Within RPA@r2SCAN, PdAg in P-6m2, No. 187 is found to have a formation energy from the elements of -0.1 eV atom⁻¹.

BeCdSi₂As₄ in I-4, No. 82 was studied in DFT (r2SCAN), where its volume per atom equals 21 Å^3/atom.

Within DFT (r2SCAN), VMnF₆ in R-3, No. 148 (remark: not the ground state) is found to have a magnetization M of 0.5 μB/atom.

Within EV93, CsS in P-6m2, No. 187 is found to have a calculated direct band gap of 2.355 eV.

LiZnNO₄ in I-4, No. 82 was studied in DFT (r2SCAN) (remark: doubtful), where its directional harmonic mean hole mass ⟨1/mh*⟩⁻¹ equals 3.421 m_0.

Within PET-OMAD-S (machine-learned potential), TiSiC₂ in R3m, No. 160 is found to have a single-crystal elastic constant C44 of 35.55 GPa, a VRH Poisson's ratio of 0.329, a polycrystalline longitudinal sound velocity of 8.739 km s⁻¹, a polycrystalline transverse sound velocity of 4.417 km s⁻¹ and a Debye temperature ΘD from the average sound velocity of 650.5 K.

Within DFT-PBEsol, Rh₂AgSn in Fm-3m, No. 225 is found to have a near-Fermi-level density of states (DOS, window half-width ≈ 0.2 eV) of 0.407 states/eV per atom, an average Fermi velocity of 5.082 10⁵ m/s, a shear modulus (VRH average) of 62.86 GPa, a VRH Young's modulus of 170.0 GPa, a single-crystal elastic constant C11 of 234.6 GPa and a single-crystal elastic constant C12 of 170.3 GPa.

Within DFT (r2SCAN), Al₃InSe₄ in Pm-3m, No. 221 is found to have a volume per atom of 22 Å^3/atom.

Within MACE-MPA-0 (machine-learned potential), Sr2CuInO3Te in P4/nmm is found to have a formation energy from the elements of -1.8 eV atom⁻¹.

Within PBEsol+SOC, Pt₂B in P6₃/mmc, No. 194 (+1.5% biaxial strain parallel to (0001)) is found to have a near-Fermi-level density of states (DOS, window half-width ≈ 0.2 eV) of 0.567 states/eV per atom.

Within optPBE-vdW, SrMg2H6 in P-31m (remark: without LO-TO splitting) is found to have a maximum zone-center phonon frequency (no LO-TO splitting) of 1335 cm-1.

MgZn₄Se₄Te in Imm2, No. 44 was studied in PET-MAD-S 1.6 (machine-learned potential), where its formation energy from the elements equals -0.9 eV atom⁻¹.

Within revTPSS, TaIr₃Al₂ in P4/mmm, No. 123 is found to have a formation energy from the elements of -0.9 eV atom⁻¹.

Within GW (G0W0 from HSE06), Cu₄Zn₂Si₂Se₅S₃ in P1, No. 1 (+6.75% shear deformation between [001] and [100]) is found to have a calculated band gap of 2.1 eV.

Na2Mg2SbAs in P4/nmm (2 + 2 superlattice) was studied in CAM-B3LYP, where its volume per atom equals 25 Å^3/atom.

Pb₅SnTe₆ in C2/m, No. 12 was studied in hybrid DFT (HSE06), where its calculated band gap equals 0.9 eV.

Within MACE-MPA-0 (machine-learned potential), AgCu2Al4 in I4/mmm is found to have a lowest ω_opt(Γ) (< 0 if imaginary) of -80.18 cm-1.

SnGeSiO₆ in P312, No. 149 was studied in r2SCAN+D3(BJ)-ATM, where its volume per atom equals 10 Å^3/atom.

LaPt₂Zn₂ in Fmmm, No. 69 was studied in hybrid DFT (HSE06), where its near-Fermi-level density of states (DOS, window half-width ≈ 0.4 eV) equals 0.389 states/eV per atom.

Within HISS, Ni3Al in I4/mmm (remark: doubtful: it relaxed to a cell whose proportions differ from the given one's by over 8%) is found to have a calculated band gap of 0.0 eV. In the lab, Ni3Al (Cu3Au type, Pm-3m) shows a band gap of 0 eV (a metal, no gap).

Within DFT (r2SCAN), NaLi₅TePo₂ in Imm2, No. 44 is found to have a static εr of 9.

VCo₃Al₂ in P4/mmm, No. 123 was studied in DFT-PBEsol, where its single-crystal elastic constant C13 equals 167.2 GPa, its single-crystal elastic constant C33 equals 288.3 GPa, its single-crystal elastic constant C44 equals 133.4 GPa, its maximum local spin moment equals 0.703 μ_B, its VRH Poisson's ratio equals 0.302 and its polycrystalline longitudinal sound velocity equals 6.823 km s⁻¹.

Within DFT-PBEsol, BSiAsN₄ in R3, No. 146 is found to have a lowest ω_opt(Γ) (< 0 if imaginary) of 98.44 cm-1.

Within DFT (r2SCAN), CsNaSeF₆ in P312, No. 149 (+1% biaxial strain parallel to (0001)) (remark: without LO-TO splitting) is found to have a maximum zone-center phonon frequency (no LO-TO splitting) of 524 cm-1.